monoclinic HfO2(-111) slab with a hydroxylated surface, OH densities 2.3 per nm² (terminal) and 2.3 per nm² (bridging), etch step *Hf + *OH + HF(g) + H2O(g) → *Hf-F + H2O(g) + H2O(g) (HF turning OH into H2O, with H2O as the proton's relay), 1.31 nm² surface cell / r2SCAN+rVV10 (remark: not checked against measurements; a better way to the gas may need less) / desorption energy (E_des) of both product molecules 2.56 eV
a-SiO2 (4.1 Si-CH3/nm²), etch step (*O)2Si(CH3)2 + HF(g) + HF(g) → (*O)2SiF(CH3) + CH4(g) + HF(g) (HF replacing CH3, with a second HF as the proton's relay), at the Si atom initially bonded to two O (1.64, 1.65 Å) and two C (1.84, 1.85 Å), 1.85 Å bond cleaved, 1.45 nm² surface cell / HSE06-D3(BJ)//r2SCAN+rVV10 with a ωB97M-V cluster correction (remark: not checked against measurements; a better way to the gas may need less; may include the release of crowding strain; one patch of a glass that a learned potential made; one site of one small amorphous model) / combined desorption energy of the two volatile products 0.51 eV